DFT results

LaLuIn2O6 in #121 was studied in DFT-PBEsol, where its average volume per atom equals 13 Å3/atom.

Li3TaO4 in #139 was studied in SevenNet-0 (machine-learned potential) (remark: without LO-TO splitting), where its highest optical phonon frequency at Γ equals 675 1/cm.

Within RPBE, KCuO in I4/mmm (on the lattice of RbCuO) is found to have an electron band mass of 0.64 m_0.

TiSiC2 in #160 (uniaxial strain ε = -1.6% along [0001]) was studied in DFT-PBEsol, where its a equals 3.181 Å, its c-axis length equals 15.73 Å, its volumetric mass density equals 3.614 g/cc, its average nearest-neighbor distance ⟨dNN⟩ equals 1.918 Å, its shortest C–neighbor distance in the first coordination shell equals 1.884 Å and its longest C–X distance (X = first-shell neighbor) equals 2.044 Å.

Ti2Pt2S7Se in #8 was studied in PET-OMat-S (machine-learned potential), where its average volume per atom equals 20 Å3/atom.

Within SevenNet-0 (machine-learned potential), Zr2WHfSi4 in #6 is found to have a bulk elastic modulus of 159 GPa.

ordered Si0.5Ge0.5 in #53 (-3% (001) biaxial strain, out-of-plane dimension fixed) was studied in DFT-HSE06, where its calculated min. direct gap equals 1.177 eV.

Within DFT-PBEsol, Si3CO8 in #5 is found to have an a of 6.569 Å, a cell length b of 6.560 Å, a c-axis length of 6.519 Å, a volumetric mass density of 2.651 g/cc, an average nearest-neighbor distance ⟨dNN⟩ of 1.522 Å and a lattice angle β of the conventional cell of 90.32 degrees.

ordered Mg0.5Zn0.5Se in #156 was studied in DFT-r2SCAN, where its calculated min. direct gap equals 2.275 eV.

Ga5AlN6 in #8 was studied in GFN1-xTB (tight binding), where its average volume per atom equals 13 Å3/atom.

Within DFT-r2SCAN, HfWCN in #156 is found to have an average volume per atom of 11 Å3/atom.

In2GaAlSbAs3 in #8 (uniaxial strain ε = -4.5% along [100]) was studied in PET-OMat-S (machine-learned potential), where its strain energy equals 15.93 meV per atom and its uniaxial stress (tension positive) equals -3.982 GPa.

Within r2SCAN+D3(BJ)-ATM, InAlMgO4 in R3m (+1.5% shear strain between [11-20] and [0001]) (remark: doubtful) is found to have a hole effective mass mh* harmonically averaged over directions of 2.465 m_0.

Within DFT-r2SCAN, LaAlO3 in #74 ((001) biaxial strain, ε = +2.4%) is found to have an electron band mass of 0.65 m_0.

K2BiCPO7 in #11 (uniaxial strain ε = +3% along [100]) was studied in DFT-PBEsol, where its a equals 6.029 Å, its cell length b equals 7.074 Å, its c-axis length equals 9.681 Å, its volumetric mass density equals 3.557 g/cc, its average nearest-neighbor distance ⟨dNN⟩ equals 1.700 Å and its shortest C–neighbor distance in the first coordination shell equals 1.249 Å.

HgZn2PSb in #99 was studied in DFT-PBE (remark: doubtful: it includes the strain energy of another functional's geometry), where its formation enthalpy equals 0.1 eV atom⁻¹.

ScSbGe2Te2 in #99 ((001) biaxial strain, ε = +1%) was studied in DFT-PBEsol (remark: doubtful), where its density of states N(E) averaged over approximately EF ± 0.2 eV equals 0.506 states/eV per atom.

Within DFT-PBE, Bi2SiO5 in Cmc21 (+2.4% shear strain between [001] and [100]) is found to have a strain energy of 1.078 meV per atom and a shear stress σs of 0.983 GPa.

Within DFT-PBEsol, Ag2LiCl2Br in #156 is found to have a hole effective mass mh* harmonically averaged over directions of 0.750 m_0.

Within MACE-MPA-0 (machine-learned potential), VHfZrNbO8 in #82 (under 1.5 GPa) is found to have an average volume per atom of 11 Å3/atom.

ZnGe2HfO5 in #156 was studied in HSE06@PBE (remark: doubtful: the step to a band edge, which was taken from another method's bands, may not hold here), where its calculated min. direct gap equals 1.969 eV.

Within DFT (LDA), face-centered cubic Mo is found to have a density of states N(E) averaged over approximately EF ± 0.2 eV of 1.297 states/eV per atom and an average electron speed at the Fermi level of 5.422 10⁵ m/s.

Within DFT (LDA), PbSi2C3 in P63mc is found to have a calculated min. direct gap of 1.494 eV.

wurtzite GaAs in P63mc was studied in PET-OMAD-S (machine-learned potential), where its lowest optical phonon frequency at Γ (imaginary shown as negative) equals 51.68 1/cm.

Within DFT-PBEsol, MgZrO3 in R-3 (at 3 GPa) is found to have an average volume per atom of 11 Å3/atom.

chalcopyrite MgSiAs2 in I-42d was studied in DFT-PBEsol, where its bulk elastic modulus equals 63 GPa.

Within HSE06@PBE, K2SeBr6 in Fm-3m is found to have a calculated min. direct gap of 2.856 eV.

Pb2TiSnO6 in P4/mmm was studied in rSCAN (remark: doubtful: it includes the strain energy of another functional's geometry), where its formation enthalpy equals -2.1 eV atom⁻¹.

Within DFT-PBEsol, ordered Zr0.5Ti0.5N in #123 (uniaxial strain ε = -0.5% along [001]) is found to have an a of 3.118 Å, a c-axis length of 4.373 Å, a volumetric mass density of 6.527 g/cc, an average nearest-neighbor distance ⟨dNN⟩ of 2.187 Å, a shortest Ti–neighbor distance in the first coordination shell of 2.187 Å and a longest Ti–X distance (X = first-shell neighbor) of 2.205 Å.

ordered Cs0.5Na0.5F in #166 ((0001) biaxial strain, ε = +1%) was studied in DFT-PBE, where its strain energy equals 0.376 meV per atom and its mean in-plane normal stress in the tension-positive convention equals 0.503 GPa.

ordered Hf0.5Zr0.5O2 in #166 was studied in DFT-PBEsol, where its average volume per atom equals 11 Å3/atom.

Within EAM (force field), TiCo2Ni in #123 ((100) biaxial strain, ε = +1.6%) is found to have an average volume per atom of 13 Å3/atom.